crystal; case; theory; remark; mean length of the stretching bonds [Å]
hydroxylated (101) face of α-cristobalite SiO₂ with 4.9 OH nm⁻² present as single silanols; band of the Hf-O stretch of O bonded to Hf and Ta (one mode per cell) at the reacting site after the step Ta-O-H* + HfCl4 → Ta-O-HfCl3* + HCl (earlier: TaCl5 binds at O-H and loses Cl as HCl, then H2O replaces the grafted group's Cl with OH, releasing HCl (four times)), lateral cell size 1.6 nm²; rev-vdW-DF2; the product may have lower forms; 2.013